Crystal	Space group	Theory	Remark	Result
RuAl(110) on YF3(111) (β-YF3 structure)	-	r2SCAN+rVV10	this method failed a lab check: a work of adhesion's change between two substrates	interface separation energy 0.700 J/m^2; work of adhesion (capped at twice the metal surface energy) 0.703 J/m^2; Young's contact angle 138 °
P-62m Pd2Si(11-21)/P4/mmm FePt(101)	-	r2SCAN+rVV10	-	work of separation per unit area 3.34 J/m^2; shortest interfacial contact distance 2.34 Å; contact potential 0.277 eV
Pnma LaGaO3(110)/R-3c Ga2O3(01-12)	-	r2SCAN+rVV10	-	work of separation per unit area 1.85 J/m^2; shortest interfacial contact distance 1.90 Å; interfacial dipole shift -1.13 eV
C2/c Cu6Sn5(001) on P4/mmm CoPt(100)	-	r2SCAN+rVV10	-	work of separation per unit area 3.50 J/m^2; shortest interfacial contact distance 2.51 Å; contact potential -0.230 eV
1L-InSe/1L-SnSe2	-	r2SCAN+rVV10 with HSE06 band edges	-	conduction band offset Ec(InSe) − Ec(SnSe2) 0.952 eV
Fm-3m Cu(111)/R-3m TlErS2(0001)	-	r2SCAN+rVV10	this method failed a lab check: work of separation	work of separation per unit area 0.629 J/m^2
Fm-3m Li2O(111)/R-3m Sb2Te3(0001)	-	r2SCAN+rVV10	-	work of separation per unit area 0.292 J/m^2; shortest interfacial contact distance 2.88 Å; interfacial dipole shift -0.529 eV
Fm-3m VH2(111) on Pnma Ba3GeO(010)	-	r2SCAN+rVV10 with HSE06 band edges	this method failed a lab check: a barrier's change between two metals on one substrate	n-type SBH 0.650 eV; p-type SBH -0.0695 eV
Cu2TeCl	I-42d	r2SCAN+rVV10	-	ρ_calc 5.44 g cm⁻³; energy above the convex hull of competing phases 100 meV atom⁻¹; E_coh 3.28 eV/atom; DOS at the Fermi level 0.88 per eV per atom
Rh(001) coating on anatase-type TiO2(101)	-	r2SCAN+rVV10	-	interface spacing 1.71 Å
P21/c MoO2(010)/Fm-3m Pt(111), lattice match 2	-	r2SCAN+rVV10	-	work of separation per unit area 1.99 J/m^2; shortest interfacial contact distance 2.02 Å; contact potential 0.283 eV
Cmcm ScSi(010) on R-3c Cr2O3(10-11)	-	r2SCAN+rVV10	-	shortest interfacial contact distance 1.92 Å; interfacial dipole shift -2.04 eV
YLuO3/LaScO3 heterojunction, coherently strained to (001)-oriented KNbO3	-	a dielectric-dependent hybrid with spin–orbit coupling	-	valence band offset Ev(YLuO3) − Ev(LaScO3) 0.319 eV; calculated band gap Eg of YLuO3 6.35 eV; calculated band gap Eg of LaScO3 6.20 eV
Sn(100) coating on Sr-terminated SrHfO3(010)	-	r2SCAN+rVV10	-	interface spacing 2.76 Å
P-3m1 CaI2(0001) deposited on F-43m GaSb(111)A	-	r2SCAN+rVV10 with HSE06 band edges	-	valence band offset Ev(CaI2) − Ev(GaSb) -2.24 eV; conduction band offset Ec(CaI2) − Ec(GaSb) 1.43 eV
Fm-3m Pt(100)/P4/nmm Ba2OTe(001)	-	r2SCAN+rVV10	-	shortest interfacial contact distance 2.65 Å; interfacial dipole shift 3.64 eV
C2/c Nb2O5(100) deposited on P41212 SiO2(101)	-	r2SCAN+rVV10 with HSE06 band edges	-	valence band offset Ev(Nb2O5) − Ev(SiO2) 0.378 eV; conduction band offset Ec(Nb2O5) − Ec(SiO2) -3.07 eV
Sr2Hf7O16	R-3	r²SCAN	-	modulus of rigidity 98 GPa; E 252 GPa
amorphous Al0.9La0.1O0.91N0.39 on GaN	-	r²SCAN	a learned potential made the glass	ρ (insulator) 3.36 g cm⁻³; optical permittivity of the dielectric 3.31
1L-SiH/1L-InSe	-	r2SCAN+rVV10 with HSE06 band edges	-	conduction band offset Ec(SiH) − Ec(InSe) 1.44 eV
NiGe on ZnS(110)	-	r²SCAN	-	interfacial energy σ 1.38 J/m^2
P4/nmm TaMoN(001)/C2/m TaSb2(001)	-	r2SCAN+rVV10	-	work of separation per unit area 2.06 J/m^2; shortest interfacial contact distance 2.17 Å; contact potential -1.04 eV
Pm-3m BaNbO3(110)/P4/mbm Hf3Si2(110)	-	r2SCAN+rVV10	-	work of separation per unit area 2.67 J/m^2; shortest interfacial contact distance 2.03 Å; contact potential -1.04 eV
Cm InGa3N4(010) [wurtzite (11-20)] deposited on I-42d ZnSiAs2(100)	-	r2SCAN+rVV10 with HSE06 band edges	-	valence band offset Ev(InGa3N4) − Ev(ZnSiAs2) -1.61 eV; conduction band offset Ec(InGa3N4) − Ec(ZnSiAs2) -1.12 eV